Computed values

| Compound | Space group | System | Theory | Remark | Result |
|---|---|---|---|---|---|
| ordered Cs1.5Rb0.5AuP | Pm, No. 6 | neutral P vacancy (VP) (6-fold site), 32-atom cell | B3PW91 | - | calculated widest band gap in the vicinity of the Fermi level 0.855 eV; largest local magnetic moment (spin contribution) 0.019 Bohr magnetons |
| CoPdPt2Cu10 | Pm | - | DFT-r2SCAN | doubtful: it includes the strain energy of another functional's geometry | formation energy 0.0 eV atom⁻¹ |